At the rVV10 level, a F dopant on a S site (F<sub>S</sub>) (site 3 of 6) in HfTaSnS<sub>6</sub> (space group P3m1) (1/24 substitution) shows a substitution energy of -1.99 eV. At the HSE06 hybrid DFT level, a Sn dopant on a Sb site (Sn<sub>Sb</sub>) in Ti<sub>2</sub>PSb (space group P6<sub>3</sub>/mmc) (1/8 substitution) shows a substitution energy of 0.89 eV. According to SevenNet-0+D3(BJ) (machine-learned potential), a Mo dopant on an In site (Mo<sub>In</sub>) in CuAu-ordered copper indium sulfide (space group P-4m2) (1/8 substitution) has a substitution energy of 0.88 eV. At the DFT (PBEsol) level, an Al dopant on a Ge site (Al<sub>Ge</sub>) in Mg<sub>3</sub>IrGa<sub>3</sub>Ge<sub>2</sub> (space group P31m) (1/6 substitution) shows a substitution energy of 0.58 eV.